DFT-r2SCAN predicts that Ta6PdPt (space group Pm-3) (+1.6% uniaxial strain along [111], other dimensions held) has a density of states N(E) averaged over approximately EF ± 0.2 eV of 1.010 states/eV per atom, a strain-induced change in total energy of 4.472 meV per atom and a uniaxial stress σ (positive in tension) of 5.128 GPa. MGGAC gives intermetallic Ni5Al2In (space group Cmmm) a density of states N(E) averaged over approximately EF ± 0.2 eV of 0.481 states/eV per atom. BEEF-vdW predicts that intermetallic Au6ZnGa (space group Cmmm) (shear strain of +1.5% between the [010] and [100] directions) has a density of states N(E) averaged over approximately EF ± 0.2 eV of 0.309 states/eV per atom, a strain-induced change in total energy of 0.390 meV per atom and a tangential stress of 0.431 GPa. WC predicts that intermetallic ScIr2Al (space group Fm-3m) has a density of states N(E) averaged over approximately EF ± 0.2 eV of 0.073 states/eV per atom.